K2ReH9 (P-62m) / r2SCAN / highest phonon frequency: 2079 cm-1 / mean phonon frequency: 896 cm-1 / Debye temperature of the mean phonon frequency: 1719 K / widest phonon gap: 767 cm-1 / zero point energy: 166.6 meV/atom / isochoric specific heat at 298 K: 0.485 J/(g K)
trigonal Al2Y6SiS14 (P3) / r2SCAN / highest phonon frequency: 555 cm-1 / highest longitudinal phonon frequency at gamma: 551 cm-1 / mean phonon frequency: 230 cm-1 / Debye temperature of the mean phonon frequency: 441 K / widest phonon gap: 39 cm-1 / zero point energy: 42.8 meV/atom
Gd3NiAlS7 (P63) / r2SCAN / highest phonon frequency: 494 cm-1 / highest longitudinal phonon frequency at gamma: 493 cm-1 / mean phonon frequency: 207 cm-1 / Debye temperature of the mean phonon frequency: 397 K / widest phonon gap: 71 cm-1 / zero point energy: 38.5 meV/atom
NbSb3O8 (Pc) / r2SCAN / highest phonon frequency: 870 cm-1 / highest longitudinal phonon frequency at gamma: 868 cm-1 / mean phonon frequency: 354 cm-1 / Debye temperature of the mean phonon frequency: 678 K / widest phonon gap: 22 cm-1 / zero point energy: 65.7 meV/atom